With DFT (PBEsol), we obtain for the band of the O-H stretch of hydrogen-bonded OH bonded to Si (the higher in wavenumber of 2 such; one mode per cell) at the reacting site before the step Ge-O-H* + HfCl4 → Ge-O-HfCl3* + HCl (earlier: GeCl4 binds at O-H and loses Cl as HCl, then H2O replaces the grafted group's Cl with OH, releasing HCl (three times)) on OH-terminated α-cristobalite SiO2(101) with 4.9 single Si-OH groups per nm² (1.6 nm² cell) (remark: such values missed their lab check in r2SCAN+rVV10) a harmonic frequency of 3318 cm⁻¹.